{"compound": "amorphous SiO2 surface at a coverage of 4.1 OH per nm²", "system": "C atom (in C6H16N2Zr; bonded to 3 H and C; one of 2 alike) of the adsorbed product of the step O-H* + O-Zr(NEtMe)3* → (O)2Zr(NEtMe)2* + HNEtMe (earlier: Zr(NEtMe)4 binds at O-H and loses NEtMe as HNEtMe), coverage = 0.69/nm2", "method": "r2SCAN on r2SCAN+rVV10 geometries", "remark": "one small patch, and a learned potential made the glass; the surface is metastable, as it has a lower form; the product may have lower forms", "Bader charge of C (ground state) [e]": -0.01, "Bader charge of C (with the core hole, counting its charge) [e]": -1.11, "adsorbate's gain of Bader electrons with the core hole (which overstates the charge transfer)": 0.07, "range of the initial-state C 1s shifts over the like atoms (highest less lowest) [eV]": 0.11}
{"compound": "Cu", "space_group": "Fm-3m", "system": "cleavage through a sheet of Al on Cu sites in the (111) plane, 9.04 Al per nm² or 1 per 2 primitive cells of the plane, neutral cell, cut between atomic planes 2.06 Å apart", "method": "DFT-r2SCAN", "rigid separation energy (rigidly separated, far apart) [J/m²]": 2.762}
{"compound": "single zirconium adatom at an A-type step, with its square microfacet, on Re(0001)", "method": "transition-state theory on r2SCAN+rVV10", "remark": "this method missed its lab check on barriers; the prefactor is assumed, and may be tenfold off", "rate per path of descending the step by exchange (25 °C) [s⁻¹]": 0.024, "rate per path of descending the step by exchange (100 °C) [s⁻¹]": 15, "rate per path of descending the step by exchange (250 °C) [s⁻¹]": 23000, "rate per path of descending the step by exchange (400 °C) [s⁻¹]": 1.3e+06}
{"compound": "the gas-phase protolysis NbH3Cp2 + CH3OH → NbH3(CH3O)Cp + CpH", "method": "ωB97M-V//ωB97X-D3(BJ)", "Eckart tunneling factor at the highest transition state (100 °C)": 2.2, "Eckart tunneling factor at the highest transition state (200 °C)": 1.6, "Eckart tunneling factor at the highest transition state (300 °C)": 1.4, "Eckart tunneling factor at the highest transition state (400 °C)": 1.3}
{"compound": "unmodified nickel (111)", "system": "ordered monolayer of the carboxylic acid C12H24O3 (R-COOH → RCOO* + ½ H2, R = 11-hydroxyundecyl), 3.85 × 10¹⁴ molecules/cm², 1 per cell", "method": "optB88-vdW on rev-vdW-DF2 geometries", "remark": "this kind of calculation missed its lab check; such changes were mostly too negative; noisy by about 0.05 eV", "change in work function on coating [eV]": -0.76}
{"compound": "wurtzite GaN", "space_group": "P63mc", "system": "interstitial Ir, charge +2, spin 1/2, about Cs symmetry, nucleus: Ga with 3 N at 1.86 to 2.08 Å and 1 Ir at 2.33 Å, 2.33 Å from the atom with the most spin, mean of 2 alike", "method": "PBEsol on HSE06 geometries", "remark": "this charge is never the stable one", "quadrupole coupling eQVzz/h of ⁶⁹Ga [MHz]": 59.4, "net spin on the atom (in its Voronoi cell) [electrons]": 0.003}
{"compound": "non-polar orthorhombic Hf0.5Zr0.5O2 (space group Pbcn) co-doped with 6.25 cat.% Y and 3.12 cat.% W", "system": "fully relaxed Zr15Hf14Y2WO64 supercell, one special quasi-random structure", "method": "r2SCAN+rVV10", "effective coordination number of Y": 5.9, "mean bond length of Y [Å]": 2.226, "effective coordination number of Hf": 5.7, "mean bond length of Hf [Å]": 2.077, "effective coordination number of Zr": 5.7, "mean bond length of Zr [Å]": 2.095}
{"compound": "cubic ZnSe", "space_group": "F-43m, cubic", "system": "undissociated screw dislocation with interstitial Cu at its core,, Burgers vector 1/2⟨110⟩, line along ⟨110⟩, lowest-energy core found, one defect per 16.0 Å of dislocation line", "method": "DFT-r2SCAN", "remark": "this method missed its lab check in Si; the core shifts or is rebuilt, so it depends on the defects' spacing", "binding energy to the dislocation (positive if they attract, charge +1) [eV]": 1.00}
{"compound": "4H-SiC", "space_group": "P63mc, hexagonal", "system": "Ga-on-Si substitution next to a B-on-Si substitution (GaSi–BSi), 4H polytype, charge -1, spin 1/2, on the hexagonal site of Si and the hexagonal site of Si, about C1 symmetry, nucleus: C with 1 B at 1.67 Å, 2 Si at 1.89 Å and 1 Ga at 2.15 Å, with the most spin", "method": "DD-PBE0 on HSE06 geometries", "isotropic ¹³C hyperfine coupling a [MHz]": 31.0, "axial ¹³C hyperfine coupling b (A∥ = a + 2b) [MHz]": 33.7, "net spin on the atom (in its Voronoi cell) [electrons]": 0.350}
{"compound": "bare cubic TaN(100), distorted", "system": "C atom (bonded to 2 H, C and Al, and to Ta of the surface; one of 2 alike) of intact adsorbed AlEt3, coverage 0.65 per nm²", "method": "PBEsol ΔSCF on r2SCAN+rVV10 geometries", "remark": "not checked against measurements; the thin slab distorts; the surface is metastable, as it has a lower form; the slab is probably too thin, so it may be 0.4 eV off", "core-level C 1s binding-energy shift (relative to C bonded to 2 H, C and Al in gaseous AlEt3, after adding the adsorbate-free surface's work function) [eV]": -1.29}
{"compound": "monoclinic HfO2", "space_group": "P21/c", "system": "Gd on Hf's site", "method": "DFT-HSE06", "remark": "the host's gap may be too narrow; not checked against measurements; 4f levels left out", "transition level above valence band (+1/-1) [eV]": 0.81, "transition level below conduction band (+1/-1) [eV]": 4.92}
{"compound": "wurtzite AlN", "space_group": "P63mc, hexagonal", "system": "Ca-on-Al substitution (CaAl), charge +1, spin 1, about Cs symmetry, nucleus: N with 3 Al at 1.91 to 1.94 Å and 1 Ca at 2.23 Å, with the most spin, mean of 2 alike", "method": "DFT-HSE06", "principal ¹⁴N hyperfine value (smallest in size) [MHz]": -6.64, "principal ¹⁴N hyperfine value (middle in size) [MHz]": -6.67, "principal ¹⁴N hyperfine value (largest in size) [MHz]": 46.9, "core-polarization part of the isotropic ¹⁴N hyperfine coupling [MHz]": -17.7}
{"compound": "beta-Ga2O3", "space_group": "C2/m", "system": "Be on Ga's site next to Sn on Ga's site, charge +1, spin 1/2, on the Ga site with 4 O at a mean 1.84 Å and the Ga site with 6 O at a mean 2.00 Å, about Cs symmetry, nucleus: O with 1 Be at 1.59 Å and 2 Ga at 1.83 to 1.94 Å, 2.68 Å from the atom with the most spin, mean of 2 alike", "method": "DD-PBE0 on HSE06 geometries", "isotropic ¹⁷O hyperfine coupling a [MHz]": -3.16, "axial ¹⁷O hyperfine coupling b (A∥ = a + 2b) [MHz]": -4.06, "quadrupole coupling eQVzz/h of ¹⁷O [MHz]": 5.54, "net spin on the atom (in its Voronoi cell) [electrons]": 0.021}
{"compound": "zircon-type HfSiO4", "system": "O vacancy next to a Si antisite on the Hf site (VO–SiHf), charge state +2", "method": "DFT-r2SCAN", "remark": "such values missed their lab check; the frozen core may make Si's shifts 10 to 20% too large", "initial-state Si 2p binding-energy shift from the perfect crystal (one atom 1.3 Å from the defect's centre) [eV]": 3.04, "initial-state Si 2p binding-energy shift from the perfect crystal (one atom 3.1 Å from the defect's centre) [eV]": 0.41, "initial-state Si 2p binding-energy shift from the perfect crystal (one atom 3.8 Å from the defect's centre) [eV]": 0.71}
{"compound": "anatase TiO2", "space_group": "I41/amd", "system": "N on O's site, net spin 0 μB at charge +7 and 1 μB at charge +6", "method": "DFT-r2SCAN", "remark": "it has rearranged away from the named sites; the same atoms are lower as another defect; one charge is never the lowest (negative U); an unsure charge correction; from an extrapolated curve; such values missed their lab check", "relaxation energy (charge +6, from the geometry of charge +7) [eV]": 1.86, "Huang Rhys factor (charge +6, from the geometry of charge +7)": 32}
{"compound": "aqueous conversion of [TeO2(C2H3O2)(OH)3]²⁻ (octahedral, singlet, ligand bound by 1 carboxyl O) to [TeO3(C2H3O2)(OH)]²⁻ (trigonal bipyramidal, singlet, ligand bound by 1 carboxyl O)", "system": "balanced by liquid water; ligand, in any protonation state: acetate", "method": "r2SCAN-D4/SMD//B3LYP-D4 with no outer waters", "remark": "not checked against measurements", "standard Gibbs energy change at 25 °C [kJ/mol]": 17.4}
{"compound": "gas-phase dissociative ionization e⁻ + MgCp(SiH3) → MgCp⁺ + SiH3 + 2 e⁻", "method": "B2GP-PLYP-D3(BJ)//ωB97X-D3(BJ)", "remark": "not checked against measurements", "thermochemical threshold energy at 0 K [eV]": 9.16}
{"compound": "C", "space_group": "Fd-3m", "system": "Se on C's site, net spin 0 μB at charge +2 and 1 μB at charge +1", "method": "DFT-HSE06", "remark": "the carrier changes its orbital on the way; such barriers missed their lab check, and real ones can be far lower", "Marcus capture barrier (electron capture at charge +2) [eV]": 1.37, "Marcus capture barrier (hole capture at charge +1) [eV]": 2.29}
{"compound": "tetragonal ordered Mg0.5Zn0.5Se", "space_group": "P-4m2, tetragonal", "system": "Zr-on-Mg substitution (ZrMg), alloy with ordered site occupancies", "method": "r2SCAN+rVV10 with HSE06 band edges", "remark": "less sure for a partly filled d or f shell; the host's gap may be too narrow", "transition level above valence band (+2/+1) [eV]": 1.60, "transition level below conduction band (+2/+1) [eV]": 1.35, "transition level above valence band (+1/0) [eV]": 2.58, "transition level below conduction band (+1/0) [eV]": 0.36}
{"compound": "wurtzite ZnO", "space_group": "P63mc", "system": "Ag on Zn's site next to a vacancy of Zn, charge -2, spin 1/2, about Cs symmetry, nucleus: O with 3 Zn at 1.89 Å, 3.33 Å from the atom with the most spin, mean of 2 alike", "method": "DFT-HSE06", "isotropic ¹⁷O hyperfine coupling a [MHz]": -4.02, "axial ¹⁷O hyperfine coupling b (A∥ = a + 2b) [MHz]": -1.59, "quadrupole coupling eQVzz/h of ¹⁷O [MHz]": 4.13, "field-gradient asymmetry η": 0.09, "net spin on the atom (in its Voronoi cell) [electrons]": 0.009, "net s spin on the atom (in its PAW sphere) [electrons]": 0.001}
{"compound": "outward migration of nitrogen at the Ru(10-15) stepped surface", "system": "nitrogen at 1.0 atoms/nm², resurfacing from the most favorable site at most 2.15 Å deep to the most favorable surface site", "method": "rev-vdW-DF2", "remark": "this method missed its lab check", "overall barrier (without zero-point energy) [eV]": 0.02, "zero-point correction to the barrier [eV]": -0.02, "rate prefactor (300 °C) [s⁻¹]": 6.4e+12}
{"compound": "bare Ge(100) p(2x2) slab with tilted dimers", "system": "one impact of a neutral 25 eV Ar atom, arriving at 90° to the surface plane, directed at a point 0.1 Å from the highest germanium atom, line of approach 0.10 Å from top Ge and 1.87 Å from Ge 1.6 Å down from the top, target at 0 K, depths beneath the host's outermost atom, negative toward the vacuum", "method": "r2SCAN molecular dynamics", "remark": "the slab is thin for this impact; one trajectory, not a mean", "depth of the projectile (at 54.9 fs) [Å]": -1.86, "depth of the projectile (at 74.8 fs) [Å]": -2.43}
{"compound": "Rh(111) (clean surface)", "system": "F atom (bonded to 3 Rh of the surface) of the adsorbed product of the step WF6 → WF5* + F*, coverage = 1.01/nm2", "method": "RPBE ΔSCF on r2SCAN+rVV10 geometries", "remark": "not checked against measurements; the product may have lower forms", "core-level F 1s binding-energy shift (relative to F bonded to W in gaseous WF6, after adding the adsorbate-free surface's work function) [eV]": -5.51}
{"compound": "interstitial Co in amorphous Al2SiO5", "system": "EF at midgap", "method": "DD-PBE0 on r2SCAN geometries", "remark": "not checked against measurements; a learned potential made the glass", "most stable charge state [e]": 2}
{"compound": "NiCl on the N(CH3)2-modified NiSi2(111) slab (silicon termination, initial N(CH3)2 surface density 3.5 per nm²)", "system": "surface cell area 1.15 nm²", "method": "rev-vdW-DF2", "shortest bond from adsorbate Ni to surface Si [Å]": 2.28, "shortest bond from adsorbate Ni to surface Ni [Å]": 2.65, "Ni-Cl bond length within the adsorbate [Å]": 2.23}
{"compound": "solution-phase equilibrium [Sn(C2H6O7P2)(OH)(H2O)]⁻ ⇄ [Sn(C2H4O7P2)(H2O)2]²⁻ + H⁺ (solvent: water)", "system": "ligand, in any protonation state: 1-hydroxyethane-1,1-diphosphonate", "method": "LC-ωPBE-D3(BJ)/SMD//B3LYP-D4 with no outer waters and a literature proton hydration energy", "remark": "the same calculation in ωB97M-V/SMD missed its lab check; the method's mean absolute error on like measurements is 4.1 log units", "pKa at 25 °C": 9.6}
{"compound": "zinc-blende Si0.5Ge0.5", "space_group": "F-43m, cubic", "system": "O at an interstitial site next to a Ge vacancy (O_i–V_Ge), an ordered alloy, charge 0, C2v symmetry, local vibrational mode: the 3rd highest of 5, mostly of atoms other than the defect's O", "method": "DFT-r2SCAN", "share of the mode's kinetic energy (on a Si 1.69 Å from the defect's O, the higher in share of 2 such)": 0.40, "share of the mode's kinetic energy (on a Si 1.69 Å from the defect's O, the lower in share of 2 such)": 0.24, "share of the mode's kinetic energy (on a nearby Ge, the highest in share of 4 such)": 0.04, "share of the mode's kinetic energy (on a nearby Ge, the 2nd highest in share of 4 such)": 0.04, "share of the mode's kinetic energy (on the defect's O)": 0.03, "share of the mode's kinetic energy (on a nearby Ge, the 3rd highest in share of 4 such)": 0.03}
{"compound": "polar Pca2₁ phase of Hf0.75Zr0.25O2 with 3.12 cat.% Mg and compensating vacancies on 1.56% of O sites", "system": "fully relaxed Hf23Zr8MgO63 supercell, one special quasi-random structure", "method": "DFT-HSE06", "remark": "not checked against measurements", "lattice constant a [Å]": 5.243, "lattice constant b [Å]": 5.038, "lattice constant c [Å]": 5.077}
{"compound": "monoclinic ZrO2", "space_group": "P21/c, monoclinic", "system": "Y-on-Zr substitution next to a N-on-O substitution (YZr–NO), charge +1, spin 1/2, on the O site with 3 Zr at a mean 2.09 Å, about C1 symmetry, nucleus: Zr with 7 O at 2.07 to 2.32 Å, 3.19 Å from the atom with the most spin", "method": "DD-PBE0 on HSE06 geometries", "quadrupole coupling eQVzz/h of ⁹¹Zr [MHz]": -47.3, "net spin on the atom (in its Voronoi cell) [electrons]": 0.007}
{"compound": "gaseous [InBr3]2", "system": "name: indium tribromide dimer", "method": "binary-encounter-Bethe (BEB) theory on G0W0 levels//ωB97X-D3(BJ)", "remark": "not checked against measurements", "total electron-impact ionization cross section at 100 eV [Å²]": 30.0, "total electron-impact ionization cross section at 200 eV [Å²]": 23.2, "total electron-impact ionization cross section at 500 eV [Å²]": 13.5, "total electron-impact ionization cross section at 1000 eV [Å²]": 8.18}
{"compound": "amorphous InGaZnO4", "system": "reaction Zn-O + H2S → Zn-SH + H-O of one molecule with one Zn-O bond, at one 1.97 Å bond picked for a low transition state and for a low product, with the attacked Zn bonded to 4 O, and the leaving O to 2 Zn and 2 In at angles of 84°, 113° and 166° to the bond", "method": "PBE0-D3(BJ) on r2SCAN+rVV10 geometries", "remark": "a learned potential made the glass; the attacked bond doesn't fully break", "calculated gap of the cell at Γ (at the transition state) [eV]": 3.13, "calculated gap of the cell at Γ (in the product) [eV]": 2.74}
{"compound": "gaseous HfHCl", "system": "name: chlorohydridohafnium", "method": "binary-encounter-Bethe (BEB) theory on G0W0 levels//ωB97X-D3(BJ)", "remark": "not checked against measurements; spin-contaminated", "total electron-impact ionization cross section at 50 eV [Å²]": 9.73, "total electron-impact ionization cross section at 70 eV [Å²]": 9.69, "total electron-impact ionization cross section at 100 eV [Å²]": 9.00, "total electron-impact ionization cross section at 200 eV [Å²]": 6.74, "total electron-impact ionization cross section at 500 eV [Å²]": 3.80, "total electron-impact ionization cross section at 1000 eV [Å²]": 2.27}